Calculated properties

formula & symmetry & system & theory & remark & result \\
\hline
trigonal Te & - & Si at an interstitial site ($\mathrm{Si_{i}}$) & r2SCAN+rVV10 with HSE06 band edges & a lower state may be missing; a further charge may be stable; this method missed its lab check & lowest stable charge 0.00 e \\
rutile TiO2 with 1 Ge for Ti in 8 formula units & - & (110) film at -2% biaxial strain, space group C2/m, the ideal rutile cell's axes a ≤ b, single domain at 0 K and fixed strain & LDA & the same calculation in r2SCAN+rVV10 missed its lab check; for one orientation of the dopants; undoped rutile TiO2 comes out much too soft & permittivity between fields of ±1 MV/cm (normal to the film) 72.7; polarization induced by 1 MV/cm (normal to the film) 6.35 μC/cm²; energy density stored at 1 MV/cm (normal to the film) 3.20 J/cm³ \\
aqueous conversion of [NbOF(OH)3(H2O)]⁻ (distorted octahedral, singlet) to [NbOF(OH)3]⁻ (trigonal bipyramidal, singlet) & - & H₂O(l) used to balance the equation & PBE0-D3(BJ)/SMD//B3LYP-D4 with no outer waters & not checked against measurements & standard Gibbs energy change at 25 °C -4.2 kJ/mol \\
the gas-phase reaction Cu(NEtMe) → CuH + MeN=CHMe & - & - & PBE0-D3(BJ) & not checked against measurements & reaction enthalpy at 298 K 55.4 kJ/mol; reaction entropy at 298 K and 1 bar 140 J/(mol K) \\
reaction Co(Me-amd)2* + H* → Co(Me-amd)* + HMe-amd* on Co/Si-terminated CoSi(100) & - & HMe-amd: N,N'-dimethylacetamidine, Me-amd: N,N'-dimethylacetamidinate & harmonic transition-state theory on optB88-vdW//rev-vdW-DF2 & the same calculation in rev-vdW-DF2 missed its lab check on barriers; the barrier may be too low, as DFT didn't follow the whole path; the barrier may be far too high, as the path may not begin at the reactant's lowest pose & log10 of the forward rate constant in s⁻¹ (200 °C, per site at unit coverages) -1.1; log10 of the forward rate constant in s⁻¹ (300 °C, per site at unit coverages) 1.4; log10 of the forward rate constant in s⁻¹ (400 °C, per site at unit coverages) 3.1; log10 of the backward rate constant in s⁻¹ (300 °C, per site at unit coverages) 6.0 \\
the reaction AlH2F* → AlH2* + F* on W(110) & - & - & harmonic transition-state theory on r2SCAN+rVV10//rev-vdW-DF2 & the same calculation in rev-vdW-DF2 missed its lab check on barriers & log10 of the forward rate constant in s⁻¹ (200 °C) -1.0; log10 of the forward rate constant in s⁻¹ (300 °C) 1.4; log10 of the forward rate constant in s⁻¹ (400 °C) 3.1; log10 of the backward rate constant in s⁻¹ (300 °C, per site at unit coverages) 10.3; log10 of the reaction probability per collision from the gas (300 °C) 0.0 \\
amorphous HfO2 on amorphous SiO2 (model 2) & - & model's 55 O atoms bonded to two Si in the amorphous SiO2 in a stack & PBEsol on HSE06 geometries & atoms' shifts narrowly missed their lab check; one small model of the interface; includes this model's interface dipole & mean initial-state O 1s binding-energy shift (relative to the mean line inside the amorphous HfO2) 0.13 eV; lowest initial-state O 1s binding-energy shift (relative to the mean line inside the amorphous HfO2) -0.25 eV; highest initial-state O 1s binding-energy shift (relative to the mean line inside the amorphous HfO2) 0.64 eV \\
tetragonal (P42/nmc) ZrO2 with Mg on 3.12% of the cation sites and compensating vacancies on 1.56% of the O sites & - & clamped to the polar phase's (001) plane at -2% biaxial strain, in its own lowest orientation, one quasi-random Zr31MgO63 cell & r2SCAN+rVV10 & not checked against measurements & shortest edge of the pseudocubic cell 4.957 Å; middle edge of the pseudocubic cell 5.116 Å; longest edge of the pseudocubic cell 5.156 Å \\
zinc-blende Ge$_{0.5}$Si$_{0.5}$ & - & substitutional Ru impurity at the Ge site (RuGe), chemical potentials referenced to the elemental phases & r2SCAN with HSE06 band edges & not checked against measurements & formation energy with Fermi level in mid gap 0.74 eV; most stable charge with Fermi level in mid gap 0.00 e \\
gaseous P(tBu)Cl2⁻ & - & doublet, anion of: (tert-butyl)dichlorophosphine & ωB97X-D3(BJ) & - & Hirshfeld spin population on each Cl atom 0.12 \\
*CH$_{2}$CH → *CH$_{2}$C + *H on the Ni/Si-terminated NiSi(111) facet & - & - & optB88-vdW//rev-vdW-DF2 & not checked against measurements & reaction energy (each species adsorbed separately) 0.43 eV \\
gas-phase reaction Sc(OMe)3 + H2O → Sc(OH)(OMe)2 + MeOH & - & - & transition-state theory on PBE0-D3(BJ) & not checked against measurements; the saddle lies below the separated products; the reactants first form a complex; the barrier from the reactants' complex may be much higher & log10 of the rate per molecule in s⁻¹ under 100 Pa of the co-reactant (200 °C) 6.8 \\
amorphous InGaZnO$_{4}$ generated with a cooling rate of 3 K/ps & - & Ga atom (with a share of the trapped electrons; neighbours O at 1.84, 1.89 and 1.99 Å; nearest metal In at 2.81 Å; 1.64 Å from the defect) at an O vacancy (charge 0; the missing O was bonded to 2 In and 1 Ga; nearest metals Ga at 1.6 Å, In at 1.8 Å, In at 2.4 Å, Ga at 3.3 Å and Zn at 3.4 Å) & LAK ΔSCF on r2SCAN geometries & not checked against measurements; a learned potential made the glass & core-level Ga 2p binding-energy shift (relative to its element's mean in the defect-free film) -0.53 eV \\
PdAl & P2$_{1}$3 & Al on Pd's site paired with one Pd vacancy & RPBE & the same calculation in r2SCAN missed its lab check on diffusion in compounds & migration barrier 1.87 eV; activation energy of diffusion, formation plus migration (stoichiometric crystal at 300 °C) 4.70 eV \\
reaction RhCl(CO)2(g) + Al(CH3)3(g) → Rh(s) + Al(CH3)2Cl(g) + 2 CO(g) + CH3(g) & - & - & CCSD(T) with measured sublimation enthalpies & - & reaction enthalpy at 298 K 0.03 eV \\
NH$_{2}$N(ads) on Mo(110) & - & - & rev-vdW-DF2 & this method missed its lab check & formation energy (against NH3(g) and H2(g)) -0.33 eV \\
the gas-phase dissociation Ta(NtBu)(NMe2)⁺ → Ta(NtBu) + NMe2⁺ & - & - & ωB97M-V//ωB97X-D3(BJ) & not checked against measurements; a ground state's spin is unsure; the ion is taken intact, though it has a lower isomer & dissociation energy at 0 K 6.37 eV \\
amorphous GaZnO_x (Ga/Zn = 2/1) & - & O vacancy (charge +1; the missing O was bonded to 3 Ga; nearest metals Ga at 1.7 Å, Ga at 2.4 Å, Zn at 3.3 Å, Zn at 3.4 Å and Ga at 3.5 Å) & LAK on r2SCAN geometries & not checked against measurements; a learned potential made the glass; this form is never the stable one in HSE06 & standard deviation of the whole ESR pattern from In, Ga and H hyperfine splittings 132.1 mT; standard deviation of the whole ESR pattern from In, Ga and H hyperfine splittings (without the nucleus that adds most) 3.6 mT; participation ratio of the spin (as a share of a cell of about 170 atoms) 0.026 \\
AlN (wurtzite), Mg content 8.33% and Ti content 8.33% of cation sites & - & (0001) growth plane, +1% biaxial strain, disorder represented by a single quasi-random Al$_{40}$Mg$_{4}$Ti$_{4}$N$_{48}$ supercell & r2SCAN+rVV10 & - & effective coordination number of Al 4.0; mean bond length of Al 1.899 Å; effective coordination number of Mg 4.0; mean bond length of Mg 2.055 Å; effective coordination number of Ti 3.9; mean bond length of Ti 1.931 Å \\
the gas-phase protolysis TaCl5 + H2O2 → Ta(OOH)Cl4 + HCl & - & - & PW6B95-D3(BJ)//ωB97X-D3(BJ) & the same calculation in ωB97M-V missed its lab check on transition metals' reaction enthalpies & reaction enthalpy at 298 K -15.8 kJ/mol \\
[Fe(C$_{2}$H$_{8}$N$_{2}$)(H$_{2}$O)$_{4}$]2+ in water & - & octahedral, quintet, ligand bound by 2 amine N; ligand, in any protonation state: ethylenediamine & B3LYP-D4/C-PCM with 12 explicit outer waters & - & mean bond length from Fe to the ligand's amine N 2.194 Å; mean bond length from Fe to water 2.205 Å; number of hydrogen bonds donated to the outer waters 9; number of hydrogen bonds accepted from the outer waters 4 \\
Sn solute at the CSL-matched Cu(111)‖Ti(0001) interface & - & one solute atom per 0.66 nm², with Ti strained -0.6% and -0.6% to fit a 4:3 surface-cell match at 30° rotation & RPBE & the same calculation in r2SCAN missed its lab check; an idealized interface, with no sites tried inside the Ti; the conductor would break within itself first & Rice-Wang change in the work of separation per solute atom (negative if embrittling) (solute on the Ti fracture surface) -1.02 eV \\
amorphous Si$_{3}$N$_{4}$ with 4.3 NH$_{2}$ and 4.3 NH per 100 Å² of surface & - & reaction N-H* + Ru(dmpd)2 → N-Ru(dmpd)* + Hdmpd (Ru(dmpd)2 = bis(2,4-dimethylpentadienyl)ruthenium) at a full inhibitor layer of acetic acid (bound by AcOH + NH2* → C2H3O2* + NH3; 4.3 per nm²), less one molecule per cell,, lateral cell area 1.16 nm², under 10 Pa of gas & transition-state theory on ωB97M-V//r2SCAN+rVV10 & not checked against measurements; a spectator ligand has slipped on or left its metal; its edge-sharing tetrahedra may be unusually reactive; one patch of a glass that a learned potential made; the slab has a lower form; with estimated vibrations & log10 of the net rate per site in s⁻¹, ignoring competing reactions (150 °C) -29.4; log10 of the net rate per site in s⁻¹, ignoring competing reactions (250 °C) -24.2; log10 of the net rate per site in s⁻¹, ignoring competing reactions (350 °C) -20.6 \\
amorphous InGaO_x (In/Ga = 1/2) & - & O atom (bonded to 2 In and 2 Ga; 3.70 Å from the defect) at interstitial H (charge -1; as a hydroxyl; nearest metals Ga at 2.5 Å, In at 2.6 Å, Ga at 2.7 Å, In at 2.7 Å and In at 3.5 Å) & r2SCAN & not checked against measurements; a learned potential made the glass; metals trap two of the electrons, and in HSE06 such forms are almost never as stable as charge +1; includes a lasting rearrangement of the glass; without the cell's charged background, about 0.2 eV higher per unit of positive charge; with the core hole its sign may differ & initial-state O 1s binding-energy shift (relative to its element's mean in the defect-free film) -0.39 eV; initial-state O 1s binding-energy shift (relative to the same atom without the defect) -0.37 eV \\
diamond cubic Si & Fd-3m & B-vacancy complex (BSi–VSi), charge 0, spin 1/2, about Cs symmetry, nucleus: Si with 4 Si at 2.36 Å, 5.9 Å from the atom with the most spin, mean of 2 alike & HSE06 & the isotropic part lacks core polarization & isotropic ²⁹Si hyperfine coupling a -11.9 MHz; axial ²⁹Si hyperfine coupling b (A∥ = a + 2b) -2.03 MHz \\
amorphous In-Ga-Zn oxide (In:Ga:Zn = 10:1:1) & - & O atom (bonded to 4 In; 3.84 Å from the defect) at interstitial H (charge -1; as a hydroxyl; nearest metals In at 2.6 Å, In at 2.6 Å, In at 2.8 Å, In at 2.9 Å and In at 3.0 Å) & r2SCAN & not checked against measurements; a learned potential made the glass; it may ionize in a larger cell; metals trap two of the electrons, and in HSE06 such forms are almost never as stable as charge +1; includes a lasting rearrangement of the glass; without the cell's charged background, about 0.2 eV higher per unit of positive charge; with the core hole its sign may differ & initial-state O 1s binding-energy shift (relative to its element's mean in the defect-free film) 0.70 eV; initial-state O 1s binding-energy shift (relative to the same atom without the defect) 0.25 eV \\
CuAu-ordered Ga$_{0.5}$Al$_{0.5}$As & - & substitutional Cr impurity at the Al site (CrAl), alloy with ordered site occupancies & HSE06 & this method missed its lab check on levels & emission width at 300 K (electron capture at charge 0) 0.24 eV \\
reaction Al(C2H5)(Cp)* → Al(C2H5)* + (Cp)* on Al/Rh-terminated RhAl(110) & - & - & harmonic transition-state theory on r2SCAN+rVV10//rev-vdW-DF2 & the same calculation in rev-vdW-DF2 missed its lab check on barriers & log10 of the forward rate constant in s⁻¹ (200 °C) 9.7; log10 of the forward rate constant in s⁻¹ (300 °C) 10.4; log10 of the forward rate constant in s⁻¹ (400 °C) 10.9; log10 of the backward rate constant in s⁻¹ (300 °C, per site at unit coverages) 10.2 \\
In(NMe2)3 adsorbed on fluorinated bixbyite In2O3(111), with 10.1 F per nm² & - & adsorbed without dissociation, 0.56/nm² & r2SCAN+rVV10 & the gap nearly closes, so it's sensitive to the cell and method; one of several forms of this termination; a bond of the surface opens & net Bader charge on the adsorbate 0.50 e; vacuum level shift on adsorption -0.92 eV \\
monoclinic HfO$_{2}$ & - & substitutional C impurity at the O site (CO), charge -1, spin 1/2, on the O site with 4 Hf at a mean 2.20 Å, about C1 symmetry, nucleus: O with 4 Hf at 2.12 to 2.29 Å, 2.68 Å from the atom with the most spin & HSE06 & this charge is never the stable one & principal ¹⁷O hyperfine value (smallest in size) -12.7 MHz; principal ¹⁷O hyperfine value (middle in size) -12.9 MHz; principal ¹⁷O hyperfine value (largest in size) -28.7 MHz; core-polarization part of the isotropic ¹⁷O hyperfine coupling 4.01 MHz \\
wurtzite Al0.67Sc0.33N with Ga on 16.7% of the cation sites & - & stress-free, one quasi-random Al24Sc16Ga8N48 cell & r2SCAN+rVV10 & - & mean Born effective charge of N (perpendicular to c) -2.77 e; mean Born effective charge of N (along c) -2.93 e \\
AlN (wurtzite), Be content 12.5% and Sn content 12.5% of cation sites & - & zero pressure, one Al$_{36}$Be$_{6}$Sn$_{6}$N$_{48}$ SQS & LDA & - & longitudinal sound speed along c at open circuit 9.57 km/s \\